DFT results

Zn2SiSe4 (I-4), temperature: 600, bands: hse06, carriers: holes, doping: 19 / strained cells' levels (r²SCAN, without spin-orbit coupling) / hole deformation potential: 1.9 eV
Y2Se2S (Immm) / strained cells' levels (r²SCAN, without spin-orbit coupling) / hole deformation potential: 2.5 eV
ilmenite-type CuVO3 (R-3), temperature: 900, bands: hse06, carriers: holes, doping: 19 / strained cells' levels (r²SCAN, without spin-orbit coupling) / hole deformation potential: 1.9 eV
MgZn2P2 (P-3m1) / strained cells' levels (r²SCAN, without spin-orbit coupling) / hole deformation potential: 2.4 eV
BeCdSn2P4 (I-4) / strained cells' levels (r²SCAN, without spin-orbit coupling) / hole deformation potential: 2.0 eV
CdI2-type SnSe2 / strained cells' levels (r²SCAN, without spin-orbit coupling) / hole deformation potential: 2.8 eV
TlGaSe3 (P2_1/c) / strained cells' levels (r²SCAN, without spin-orbit coupling) / hole deformation potential: 0.9 eV
ordered CuAlSe1.5S0.5 (C2) / strained cells' levels (r²SCAN, without spin-orbit coupling) / hole deformation potential: 0.7 eV
CuBe2GaSe4 (I-42m) / strained cells' levels (r²SCAN, without spin-orbit coupling) / hole deformation potential: 1.3 eV
Ag2ZnSiO4 (Pc) / strained cells' levels (r²SCAN, without spin-orbit coupling) / hole deformation potential: 3.2 eV
NbI2Br2 (Immm) / strained cells' levels (r²SCAN, without spin-orbit coupling) / hole deformation potential: 1.0 eV
Zn3SeS2 (Cc) / strained cells' levels (r²SCAN, without spin-orbit coupling) / hole deformation potential: 1.9 eV
Ba4PdO6 (R-3c) / strained cells' levels (r²SCAN, without spin-orbit coupling) / hole deformation potential: 0.7 eV
ZnGaPS (R3m) / strained cells' levels (r²SCAN, without spin-orbit coupling) / hole deformation potential: 3.0 eV
ordered SrSe0.25S0.75 (C2/m) / strained cells' levels (r²SCAN, without spin-orbit coupling) / hole deformation potential: 2.4 eV
huanzalaite (MgWO4) / strained cells' levels (r²SCAN, without spin-orbit coupling) / hole deformation potential: 1.6 eV
AgInSnS4 (Imma) / strained cells' levels (r²SCAN, without spin-orbit coupling) / hole deformation potential: 1.8 eV
FeB2 (Pnma) / strained cells' levels (r²SCAN, without spin-orbit coupling) / hole deformation potential: 0.8 eV
chalcopyrite CuGaS2 (I-42d) / strained cells' levels (r²SCAN, without spin-orbit coupling) / hole deformation potential: 1.5 eV
ordered Cd0.25Zn0.75Se (Pmn2_1) / strained cells' levels (r²SCAN, without spin-orbit coupling) / hole deformation potential: 1.9 eV
Sr4TiN4 (P-1) / strained cells' levels (r²SCAN, without spin-orbit coupling) / hole deformation potential: 2.6 eV
hawleyite (CdS), temperature: 900, bands: hse06, carriers: holes, doping: 19 / strained cells' levels (r²SCAN, without spin-orbit coupling) / hole deformation potential: 1.6 eV
corundum-type Lu2S3 / strained cells' levels (r²SCAN, without spin-orbit coupling) / hole deformation potential: 2.1 eV
CuZn2AlTe4 (I-42m) / strained cells' levels (r²SCAN, without spin-orbit coupling) / hole deformation potential: 1.4 eV
cubic ZnIn2S4, temperature: 900, bands: hse06, carriers: holes, doping: 19 / strained cells' levels (r²SCAN, without spin-orbit coupling) / hole deformation potential: 1.1 eV
ordered ZnTe0.5Se0.5 (R3m) / strained cells' levels (r²SCAN, without spin-orbit coupling) / hole deformation potential: 3.1 eV
PbLa2S4 (I-42d) / strained cells' levels (r²SCAN, without spin-orbit coupling) / hole deformation potential: 1.3 eV
AgHgTeCl (Pbam) / strained cells' levels (r²SCAN, without spin-orbit coupling) / hole deformation potential: 3.1 eV
CdInSbTe (R3m) / strained cells' levels (r²SCAN, without spin-orbit coupling) / hole deformation potential: 2.4 eV
Mg4Te3Se (P-4m2) / strained cells' levels (r²SCAN, without spin-orbit coupling) / hole deformation potential: 3.1 eV
AgGaO2 (Pna21), temperature: 300, bands: hse06, carriers: holes, doping: 19 / strained cells' levels (r²SCAN, without spin-orbit coupling) / hole deformation potential: 3.1 eV
ordered PbTe0.5S0.5 (R-3m) / strained cells' levels (r²SCAN, without spin-orbit coupling) / hole deformation potential: 3.3 eV